At the PBE0-D3(BJ)/SMD//B3LYP-D4 level, the H2NCH2CH2NH2-assisted aqueous reaction Si(NHSiH₃)₂F-NHSiH₃ + H2O (Si–N cleavage, silicon nitride cluster model) (3 additional H2O treated explicitly, etchant at 1 mol dm⁻³, associative route as a second alternative to the lowest found) (remark: this method missed its lab check; ωB97M-V's Si-N barriers are far below those from measured etch rates) shows a Gibbs energy barrier at 25 °C (largest rise from the reactants or any minimum reached first) of 52.5 kJ/mol.
According to PBEsol, TiO₂:Lu,F (rutile, 1 Lu_Ti + 1 F_O in 8 f.u.) (most stable arrangement identified, unstressed, Imm2 (No. 44), ideal rutile frame with a ≤ b, mechanically clamped monodomain at 0 K) (remark: the same calculation in r2SCAN+rVV10 missed its lab check; undoped rutile TiO2 comes out much too soft) has a mean static permittivity of 97.1, a static permittivity along a of 100, a static permittivity along b of 100 and a static permittivity along c of 90.8.
According to r2SCAN, an O atom (of a hydroxyl; neighbours In at 2.13 Å (which has 5 O), In at 2.16 Å (6 O); H at 0.973 Å; 0.97 Å from the defect) at interstitial H (charge +1; as a hydroxyl; nearest metals In at 2.6 Å, In at 2.7 Å, Ga at 2.9 Å, In at 3.0 Å and Ga at 3.1 Å) in amorphous In-Ga-Zn-O (In:Ga:Zn = 3:1:2) (remark: such values missed their lab check; a learned potential made the glass) has a quadrupole coupling C_Q of ¹⁷O of -6.27 MHz and a field-gradient asymmetry η of 0.53.
At the r2SCAN-D4//ωB97X-D3(BJ) level, the gas-phase dissociative electron attachment e⁻ + ZnH(OiPr) → Zn(OiPr) + H⁻ (remark: not checked against measurements) shows a thermochemical threshold energy at 0 K of 2.67 eV.
At the LC-ωPBE-D3(BJ)/SMD//B3LYP-D4 level, the aqueous cleavage of the Si-H bond of Si(SiH3)(NH2)(OH)-H (a cluster model of silicon with nitrogen) by HF (3 additional explicit water molecules, 1 M etchant, associative mechanism) (remark: this method missed its lab check; the change with temperature is unreliable; probably overstates the barrier, as another protonated group would leave first) shows a log10 of the Eyring rate per bond in s⁻¹ (80 °C, 1 mol/L of etchant) of -1.6.
According to PBEsol, a rocksalt MgO/CaO (001) superlattice (1 and 1 cation planes in turn, stress-free, space group P4/mmm, pseudocubic axes a ≤ b, single domain at 0 K and fixed strain) (remark: not checked against measurements; r2SCAN+rVV10 misses the rise in permittivity seen in real (Be,Mg)O films) has a mean static permittivity of 37.5, a static permittivity normal to the layers of 44.0, a static permittivity along a of 34.2, a static permittivity along b of 34.2 and a static permittivity along c of 44.0.
At the transition-state theory on r2SCAN+rVV10 level, the reaction Ru(tmm)(CO)3 → Ru(tmm)(CO)2* + CO (Ru(tmm)(CO)3 = tricarbonyl(trimethylenemethane)ruthenium) at a full inhibitor layer of acetylacetone (enol) (bound by Hacac + OH* → C5H7O2* + H2O; 2.8 per nm²), less one molecule per cell, on Cu2O(100) with 5.6 bridging OH per nm² (a model of copper's native oxide) (1.43 nm² cell, gas at 10 Pa) (remark: not checked against measurements; from a constrained structure, not a true saddle; with estimated vibrations) shows a log10 of the net rate per site in s⁻¹, ignoring competing reactions (150 °C) of -11.9, a log10 of the net rate per site in s⁻¹, ignoring competing reactions (250 °C) of -9.9 and a log10 of the net rate per site in s⁻¹, ignoring competing reactions (350 °C) of -8.5.
At the r2SCAN+rVV10 level, a full inhibitor layer of hexamethyldisilazane (bound by SiMe3(NHSiMe3) → Si2C6H18N* + ½ H2) on bare W(110) (1.48 nm² cell, 2.0 molecules per nm²) (remark: a molecule has in effect broken) shows a work function of 2.97 eV.
At the PBEsol level, Al_3 on unpassivated Ge(100) p(2×2) (buckled-dimer reconstruction) (most stable configuration found, no reaction with the surface) (remark: the same calculation in r2SCAN+rVV10 missed its lab check; may include a change of the surface itself) shows a binding energy per atom against isolated adatoms (positive if bound) of 0.55 eV, an energy to detach one atom as an isolated adatom of 0.47 eV, an energy per atom relative to the bulk metal of 0.26 eV and a binding energy per atom against free atoms (positive if bound) of 3.55 eV.
At the HSE06 level, polar orthorhombic HfO₂ containing Si on 3.12% of cation sites and uncompensated V_O on 3.12% of O sites (fully relaxed (zero stress), one Hf₃₁SiO₆₂ SQS realization, single ferroelectric domain, Voigt axes 1 ∥ long lattice vector and 3 ∥ P counted from fluorite) (remark: not checked against measurements) shows an elastic constant C11 of 352 GPa, an elastic constant C22 of 394 GPa, an elastic constant C33 of 386 GPa, an elastic constant C23 of 129 GPa, an elastic constant C13 of 99 GPa and an elastic constant C12 of 132 GPa.
According to HSE06, interstitial H near the interface of pseudomorphic Si on Si0.75Ge0.25(001) (1.3 Å into the Si from interface 1, bonded to 2 Si at charge +1, bonded to 1 Si at charge -1) (remark: one site in one model; shallow levels aren't counted) has a stable charge with the Fermi level at the VBM of Si0.75Ge0.25 of 1 e and a stable charge with the Fermi level at the CBM of Si0.75Ge0.25 of -1 e.
According to optB88-vdW//rev-vdW-DF2, the bond-breaking step that turns adsorbed CHCCHCCH into adsorbed CHCCHCC plus hydrogen adatom on Al/Ir-terminated IrAl(110) (remark: the same calculation in rev-vdW-DF2 missed its lab check; a much lower path may exist) has an activation barrier from the adsorbed reactant of 1.23 eV.